Simulation summary

[r²SCAN] diamond cubic Si (space group Fd-3m), interstitial copper atom (Cu_i), net spin 0 μB at charge +1 and 1 μB at charge 0 (remark: depends on the cell's size): configuration coordinate displacement ΔQ for the +1/0 transition = 0.22 amu^½ Å, largest shift in atomic position between the relaxed +1 and 0 charge states = 0.01 Å
[HISS] 4H-SiC (space group P63mc), B on Si's site next to a vacancy of C, on the hexagonal site of C and the quasi-cubic site of Si, net spin 1 μB at charge 0 and 0 μB at charge -1: configuration coordinate displacement ΔQ for the 0/-1 transition = 1.77 amu^½ Å, largest shift in atomic position between the relaxed 0 and -1 charge states = 0.23 Å
[r²SCAN] monoclinic HfO2 (space group P21/c), Mg on Hf's site, net spin 1 μB at charge +1 and 0 μB at charge 0 (remark: the same atoms are lower as another defect): configuration coordinate displacement ΔQ for the +1/0 transition = 2.73 amu^½ Å, largest shift in atomic position between the relaxed +1 and 0 charge states = 0.17 Å
[DD-r2SCAN] monoclinic ZrO2 (space group P21/c), S on O's site, on the O site with 3 Zr neighbours at a mean 2.09 Å, net spin 0 μB at charge +6 and 1 μB at charge +5, in a metastable form at charge +5 (remark: it has rearranged away from the named sites; one charge is never the lowest (negative U); an unsure charge correction): configuration coordinate displacement ΔQ for the +6/+5 transition = 1.89 amu^½ Å, largest shift in atomic position between the relaxed +6 and +5 charge states = 0.14 Å
[DD-r2SCAN] alpha-Al2O3 (space group R-3c), interstitial rhodium atom (Rh_i), net spin 1 μB at charge 0 and 0 μB at charge -1: configuration coordinate displacement ΔQ for the 0/-1 transition = 9.76 amu^½ Å, largest shift in atomic position between the relaxed 0 and -1 charge states = 0.78 Å
[HSE] cubic diamond (C), ruthenium substitutional (RuC), net spin 1 μB at charge +1 and 0 μB at charge 0: configuration coordinate displacement ΔQ for the +1/0 transition = 0.23 amu^½ Å, largest shift in atomic position between the relaxed +1 and 0 charge states = 0.02 Å
[DD-r2SCAN] InGaZnO4 (space group P2/m), gallium–vacancy defect pair (GaZn–VO), with its cations ordered, on the O site with 3 In + 1 Zn neighbours at a mean 2.12 Å, net spin 0 μB at charge +3 and 1 μB at charge +2 (remark: one charge is never the lowest (negative U); the pair isn't bound at some charges): configuration coordinate displacement ΔQ for the +3/+2 transition = 3.68 amu^½ Å, largest shift in atomic position between the relaxed +3 and +2 charge states = 0.18 Å
[HISS] diamond-cubic Ge (space group Fd-3m), N on Ge's site next to a vacancy of Ge, net spin 1 μB at charge -2 and 0 μB at charge -3: configuration coordinate displacement ΔQ for the -2/-3 transition = 2.84 amu^½ Å, largest shift in atomic position between the relaxed -2 and -3 charge states = 0.14 Å
[HISS] zinc-blende SiGe, gallium–vacancy defect pair (GaSi–VSi), an ordered alloy, net spin 0 μB at charge +1 and 1 μB at charge 0 (remark: the same atoms are lower as another defect): configuration coordinate displacement ΔQ for the +1/0 transition = 2.53 amu^½ Å, largest shift in atomic position between the relaxed +1 and 0 charge states = 0.20 Å
[HISS] wurtzite GaN (space group P6_3mc), substitutional antimony impurity at the nitrogen site (SbN), net spin 2 μB at charge +2 and 1 μB at charge +1 (remark: the spin is unsure): configuration coordinate displacement ΔQ for the +2/+1 transition = 1.84 amu^½ Å, largest shift in atomic position between the relaxed +2 and +1 charge states = 0.10 Å
[DD-r2SCAN] alpha-quartz SiO2, interstitial nitrogen atom (N_i), net spin 0 μB at charge +1 and 1 μB at charge 0 (remark: a lower electronic state was found): configuration coordinate displacement ΔQ for the +1/0 transition = 1.86 amu^½ Å, largest shift in atomic position between the relaxed +1 and 0 charge states = 0.18 Å
[HISS] beta-Si3N4, substitutional iridium impurity at the silicon site (IrSi), net spin 1 μB at charge -4 and 0 μB at charge -5 (remark: an unsure charge correction): configuration coordinate displacement ΔQ for the -4/-5 transition = 1.92 amu^½ Å, largest shift in atomic position between the relaxed -4 and -5 charge states = 0.12 Å
[HSE] beta-Ga2O3 (space group C2/m), Tc on Ga's site, on the Ga site with 4 O neighbours at a mean 1.84 Å, net spin 1 μB at charge +3 and 2 μB at charge +2, in a metastable form at charge +2: configuration coordinate displacement ΔQ for the +3/+2 transition = 2.15 amu^½ Å, largest shift in atomic position between the relaxed +3 and +2 charge states = 0.10 Å
[HSE] Si2N2O (space group Cmc2_1), interstitial hydrogen atom (H_i), net spin 1 μB at charge 0 and 0 μB at charge -1 (remark: one charge is never the lowest (negative U)): configuration coordinate displacement ΔQ for the 0/-1 transition = 3.53 amu^½ Å, largest shift in atomic position between the relaxed 0 and -1 charge states = 1.42 Å
[HSE] O vacancy near the interface of HfO2/SiO2 on the Si(001) substrate, 2.6 Å into the amorphous SiO2 from interface 3, the second interface of SiO2 with HfO2, at a site bonded to 1 Hf + 1 Si (remark: one site in one model; this method missed its lab check; includes rebonding): configuration coordinate displacement ΔQ for the +2/0 transition = 22.3 amu^½ Å
[HSE] zincblende GaP, technetium atom occupying a gallium lattice site, M_tot = 0 μ_B at q = 0, M_tot = 1 μ_B at q = -1: configuration coordinate displacement ΔQ for the 0/-1 transition = 2.02 amu^½ Å, largest shift in atomic position between the relaxed 0 and -1 charge states = 0.14 Å